Calculated properties

MgZnO2 in Cm, (010) surface, 5.0 Å film by PBE -> surface energy σ 1.2 J m⁻²
WMo in Cmmm, (010) surface, 11.2 Å film by EAM (force field) -> surface energy σ 2.4 J m⁻²
(010)-oriented Ga₂Al₂N₃As surface in Cm, film thickness 6.8 Å by SevenNet-0 (machine-learned potential) -> surface energy σ 0.4 J m⁻²
(101̄0)-oriented NbSiC₂ surface in P6₃mc, film thickness 5.5 Å by PBEsol -> surface energy σ 1.8 J m⁻²
(001)-oriented NiAl₄ surface in I4/m, film thickness 9.7 Å by revPBE (remark: doubtful: it includes the strain energy of another functional's geometry) -> surface energy σ 0.8 J m⁻²
LuLa in P-6m2, (11-20) surface, 5.3 Å film by PET-OMat-S (machine-learned potential) -> surface energy σ 0.8 J m⁻²
Y2HfO5 in Cmcm, (001) surface, 16.3 Å film by PBEsol (remark: doubtful: it includes the strain energy of another functional's geometry) -> surface energy σ 1.4 J m⁻²
(0001)-oriented rhombohedral antimony surface, film thickness 7.4 Å by LDA -> surface energy σ 0.3 J m⁻²
(100)-oriented Cs₃BrI₂ surface in Cmmm, film thickness 15.7 Å by PBE+D3(BJ) (remark: doubtful: it includes the strain energy of another functional's geometry) -> surface energy σ 0.2 J m⁻²
Mg4PBr5 in P-62m, (10-10) surface, 6.8 Å film by r2SCAN+rVV10 (remark: doubtful: it includes the strain energy of another functional's geometry) -> surface energy σ 0.2 J m⁻²
(100)-oriented θ-alumina surface in C2/m, film thickness 17.0 Å by rigid-ion Morse (force field) -> surface energy σ 1.7 J m⁻² [experimental value: Al2O3 (phase not stated): mean surface energy 0.905 J/m² (polycrystal)]
(100)-oriented WGeSi surface in C2/m, film thickness 12.0 Å by PBEsol -> surface energy σ 2.2 J m⁻²